Calculated properties

[HSE06] hexagonal lanthanum(III) oxide, hafnium–vacancy complex (Hf_La–Va_O), charge 0, spin 1/2, on the O site with 4 La at a mean 2.39 Å, about Cs symmetry, nucleus: O with 1 Hf at 2.04 Å and 3 La at 2.38 to 2.47 Å, 2.45 Å from the atom with the most spin, mean of 2 alike (remark: this charge is never the stable one; the sign means little, as η is near 1): CQ(¹⁷O) = 0.68 MHz, EFG asymmetry parameter η = 0.90
[ωB97M-V/SMD//B3LYP-D4] the second intermediate in the aqueous cleavage of the Sc-O bond of Sc(OH)2(H2O)-OSi(OH)3 (a cluster model of a silicate of Sc) by HCl, 3 further explicit waters, etchant at 1 mol/L, its parts already together, a path on which the metal first binds the new group; at this point: with the bond whole and a new group other than water on the metal: WBI(Sc–O_leaving) = 0.24, IAO partial charge of the central Sc = 1.26 e, partial charge on the leaving oxygen from intrinsic atomic orbital analysis = -0.87 e, Sc-Cl WBO (newly formed bond) = 0.60
[ωB97X-D3(BJ)] transition state of the gas-phase silylation Ir(hfac)(CO)2 + Si2H6 → Ir(SiH3)(CO)2 + SiH3OC(CF3)(CHC(CF3)(O)), singlet path, step 2 of 2; hfac: hexafluoroacetylacetonate: imaginary frequency ν‡ (absolute value) = 186 cm-1, iridium–silicon interatomic distance for the additional bond joining the reactants = 2.61 angstrom, Mayer bond order (MBO) of the additional Ir–Si bond linking the reactants = 0.63, Hirshfeld fragment charge (first reactant) = 0.11 e
[r²SCAN+rVV10] clean Si(100) p(2×2) with buckled dimers, reaction SiH2(NHtBu)2 → SiH2(NHtBu)* + NHtBu* (dissociative adsorption), cell area 1.18 nm² (remark: this method missed its lab check on barriers; crowded by its periodic images): energy barrier relative to the adsorbed reactants = 0.48 eV, energy of the transition state with respect to the infinitely separated reactants = -1.50 eV, barrier ΔE‡ to the back reaction = 1.08 eV, effective activation barrier E_eff (maximum height of any state above any preceding state) = 0.48 eV
[PW6B95-D3(BJ)//ωB97X-D3(BJ)] the gas-phase ligand exchange Rh(C2H5)2Cl + Zn(C2H5)2 → Rh(C2H5)3 + Zn(C2H5)Cl (remark: not checked against measurements; the saddle lies below the separated products): activation enthalpy ΔH‡ at 298 K for the singlet pathway from isolated reactants = -65.8 kJ mol⁻¹
[RPBE on r²SCAN geometries] HfC (hafnium(IV) carbide) (space group Fm-3m), palladium-on-carbon substitution (Pd_C) (remark: not checked against measurements): heat of solution of palladium (references: bulk Pd, diamond-phase carbon) = 3.88 eV
[RPBE on rescaled PBEsol geometries] Ni (space group Fm-3m) (remark: not checked against measurements): bulk ballistic G/A along [1-21] (T = 300 K) = 1.73 ×10¹⁵ S/m²
[HSE06 ΔSCF on r²SCAN geometries] monoclinic hafnium dioxide (space group P21/c), lutetium–lithium complex (Lu_Hf–Li_i), charge 0, atom: Lu with 7 O at 2.20 to 2.31 Å and 1 Li at 2.59 Å, part of the defect (remark: such values missed their lab check, which had only other elements): Lu 4d BE shift referenced to the lutetium-on-hafnium defect with charge -1 = 0.32 eV
[r2SCAN] amorphous In-Ga-Zn oxide (In:Ga:Zn = 1:2:1), Ga atom (bonded to 4 O; 3.44 Å from the defect) at an O vacancy holding one H (charge -1; as H on metal; the missing O was bonded to 1 In and 2 Ga; nearest metals Ga at 1.7 Å, Ga at 2.1 Å, Ga at 2.5 Å, In at 3.2 Å and In at 3.4 Å) (remark: such values missed their lab check; a learned potential made the glass; metals trap two of the electrons, and in HSE06 such forms are almost never as stable as charge +1; includes a lasting rearrangement of the glass): ⁷¹Ga C_Q = -16.9 MHz, EFG asymmetry parameter η = 0.17
[r²SCAN with half a core hole] amorphous In-Ga-Zn-O (In:Ga:Zn = 2:3:1), O atom (neighbours Ga at 1.90 Å (which has 4 O), Zn at 2.03 Å (4 O), In at 2.08 Å (4 O), In at 2.41 Å (5 O); 2.58 Å from the defect) at an O vacancy (charge +2; the missing O was bonded to 4 In; nearest metals In at 2.0 Å, In at 2.3 Å, In at 2.3 Å, In at 2.4 Å and Ga at 3.8 Å), broadened by 1 eV, energy scale aligned to the experimental peak of ZnO (remark: such values missed their lab check; a learned potential made the glass; includes a lasting rearrangement of the glass): E_onset (O K-edge, σ = 0.25 Mb) = 531.85 eV, O K-edge absorption centroid position in the 528–548 eV window = 538.49 eV, X-ray absorption peak energy Ep (O K edge, 1st of 2 peaks) = 534.5 eV, energy of the 2nd of 2 peaks in the O K-edge XANES = 537.1 eV
[r²SCAN with semicore states] gallium zinc oxide (amorphous, 5 Ga per 1 Zn), O atom (bonded to 2 Ga and 1 Zn at 1.83 to 1.91 Å), undefected host, quenched structure no. 3 (remark: such values missed their lab check; a learned potential made the glass): ¹⁷O quadrupolar coupling constant C_Q = 4.53 MHz
[ωB97M-V//ωB97X-D3(BJ)] the gas-phase abstraction Ni(Me-amd)2 + CH3 → Ni(CH3NC(CH3)NCH2)(Me-amd) + CH4, Me-amd: N,N'-dimethylacetamidinate (remark: this method missed its lab check on activation energies): enthalpy of the doublet transition state relative to the separated reactants at 298 K = 31.8 kJ mol⁻¹
[optB88-vdW//rev-vdW-DF2] SiH4 adsorbed on Si-terminated TaSi2(10-12) precovered with 7.9 CH3 per nm², 1.53 nm² cell (remark: the same calculation in rev-vdW-DF2 missed its lab check on clean surfaces; the surface itself rearranges; the layer rearranges into a higher form than its reference, and a lower one may exist; it may split as it lands; an adsorbed state may be short-lived; the layer has a lower arrangement that the search missed): E_ads − E_ads(clean surface), positive if weaker = -0.03 eV
[HSE06 (partly with r²SCAN force constants) + T-matrix and Boltzmann transport] rutile tin(IV) oxide (space group P42/mnm), chlorine-on-oxygen substitution (Cl_O), charge +1, defect conc. 1E20 cm-3, w/o free-carrier scattering (remark: the same calculation in r2SCAN missed its lab check on dopants that give free carriers; the defect's scattering is probably a little low; rough, as an atom is too loosely held to be harmonic): lattice thermal conductivity perpendicular to the c axis at room temperature = 33.1 W/mK, lattice thermal conductivity along the c axis at room temperature = 49.2 W/mK
[PBEsol] a single Ag adatom on monolayer h-BN under 1.5% of biaxial tension (remark: the same calculation in r2SCAN+rVV10 missed its lab check on metal adatoms): Eb of the adatom relative to the free atom (negative = bound) = -0.153 eV
[RPBE] threefold-coordinated Si atom bonded to two Si and one O, close to the HfSiO4/Si(001) interface, 0.6 Å into the Si from interface 2, the lower (001) face of Si against HfSiO4, total charge 0, reaction: Si• + H2 → Si-H + H (remark: one path at one site in one model; the same calculation in HSE06 missed its lab check): reaction energy for infinitely separated reactants and products = 1.34 eV
[PW6B95-D3(BJ)//ωB97X-D3(BJ)] reactant complex of the gas-phase protolysis Ni(tmeda)ClF + HF → Ni(tmeda)F2 + HCl, triplet; tmeda: tetramethylethylenediamine (remark: not checked against measurements): relative enthalpy ΔH at 298 K (isolated reactants taken as zero) = -71.6 kJ mol⁻¹
[HSE06] interstitial carbon close to the interface of SiO2 with the (1-100) face of 4H-SiC, interface 2, 0.6 Å into a-SiO2, charge +2: bonded to 1 O + 1 Si, charge -2: bonded to 3 Si (remark: one site in one model): M_tot (spin) for charge state 0 = 0.00 μB, shortest bond distance from the C atom, to a neighbouring O, charge state 0 = 1.209 angstrom, net atomic charge on the C atom from IAO population analysis, charge state 0 = -0.14 e
[r²SCAN ΔSCF on r²SCAN+rVV10 geometries] hydroxylated m-ZrO2(-111) at a bridging OH coverage of 4.5 nm⁻², C atom (in C4H12N2Zr; bonded to 3 H and N; one of 4 alike) of the adsorbed product of the step O-H* + O-Zr(NMe2)3* → (O)2Zr(NMe2)2* + HNMe2 (earlier: Zr(NMe2)4 binds at O-H and loses NMe2 as HNMe2), surface coverage 0.75 nm⁻² (remark: its lab check passed, but had no case like this; the product may have lower forms): C 1s core ionization energy (relative to the vacuum level of the surface with no adsorbate, calibrated using one experimental peak) = 290.09 eV
[r²SCAN+rVV10] 5-atom Pd nanocluster on the clean (10-10) face of wurtzite-type ZnO, lowest total energy among the structures sampled, no cluster-surface reaction (remark: this method missed its lab check; this method wrongly makes the bulk metal magnetic): excess energy per atom relative to the bulk metal = 1.32 eV
[HSE06] a regular Ga atom (as a self-trapping site) near the interface of amorphous SiO2 on amorphous InGaZnO4, 5.4 Å into the amorphous InGaZnO4 from interface 1, at a site bonded to 4 O, Fermi level at the VBM of amorphous InGaZnO4 (remark: one site in one model; not checked against measurements): ΔEf for charge 0 relative to the neutral site as built = 0.00 eV
[spin-polarized r²SCAN+rVV10 on geometries relaxed without spin] shorted metal-ferroelectric-metal structure of Pca2_1 ZrO2(001) with Ti-terminated TiN(111) as top and bottom electrodes, 8 cation planes thick, rock-salt TiN strained to fit the film, abrupt single-domain model, polarization counted from cubic fluorite, with 1/2 O added for each outermost cation at its top interface, polarized toward the top interface (remark: the same calculation in HSE06 missed its lab check): Φn (P pointing away from the interface) = 0.87 eV, EC − EF at the interface that the polarisation points towards = 0.37 eV, hole Schottky barrier height with polarization pointing away from the interface = 3.54 eV, hole Schottky barrier height with polarization pointing toward the interface = 4.04 eV
[RPBE//rev-vdW-DF2] CH3OH adsorbed on Ir(211) precovered with 1.8 CH2CHCH2 per nm², 1.09 nm² cell (remark: the same calculation in rev-vdW-DF2 missed its lab check on clean surfaces): adsorption energy E_ads (negative = bound) = 0.02 eV, E_ads − E_ads(clean surface), positive if weaker = 0.29 eV
[HSE06] hexagonal gallium mononitride, magnesium–vacancy complex (Mg_Ga–Va_Ga), net spin moment: 0 μB for charge 0, 1 μB for charge -1, metastable defect configuration for charge -1 (remark: a lower electronic state was found; such values missed their lab check): emission bandwidth at 0 K for hole capture by a center of charge -1 = 0.49 eV